First-principles data

Calculations on interstitial H at the interface between SiO2 and Si0.5Ge0.5(001) strained to the Si lattice (0.9 Å into the amorphous SiO2 from interface 2, bonded to 1 O at charge +1, bonded to 1 Si at charge -1) with HSE06 hybrid DFT (remark: one site in one model; its rebonding leaves an atom further out short of a bond; this method missed its lab check; includes rebonding) yield a vertical charge transition level above the Si0.5Ge0.5 VBM (charge 0 → -1) of 0.72 eV, a structural relaxation energy after vertical charging, q = 0 to q = -1 of 0.33 eV and a total mass-weighted displacement, 0/-1 of 3.7 amu^½ Å.